First-principles data

[GGA-PBEsol] ordered Ta0.5Nb0.5C [Cm, no. 8]: formation energy = -0.7 eV/atom
[GGA-PBEsol] anti-CdI2-type Ti2O [P-3m1, no. 164], shear strain of +4.5% between the [0001] and [1-100] directions: density of states within about 0.2 eV of the Fermi level = 0.376 states/eV per atom, mean Fermi velocity = 3.628 10⁵ m/s, energy relative to the unstrained cell = 7.903 meV/atom, shear stress = 4.484 GPa
[r²SCAN] Hf6CuAuAl4 [I4/mmm, no. 139]: density = 10.89 g/cm³, mean distance to the nearest neighbour = 2.924 Å, lattice constant a = 4.252 Å, lattice constant c = 24.28 Å, mean distance from the Hf site to its first shell of neighbours = 3.072 Å
[r²SCAN] CuGeF4 [C2/c, no. 15]: shortest distance from F to its first shell of neighbours = 1.848 Å, longest distance from F to its first shell of neighbours = 2.317 Å
[HSE] wurtz-stannite Ag2HgGeS4 [Pmn21]: computed band gap = 1.4 eV
[r²SCAN] WSn3S4Se4 [R3m, no. 160]: volume = 25 Å³/atom
[DD-r²SCANH] Sr4Ga6O12S [I-43m, no. 217]: computed band gap = 5.2 eV
[DFT-LDA] Ag2BiAsSe4 [Imma, no. 74]: density of states within about 0.4 eV of the Fermi level = 0.168 states/eV per atom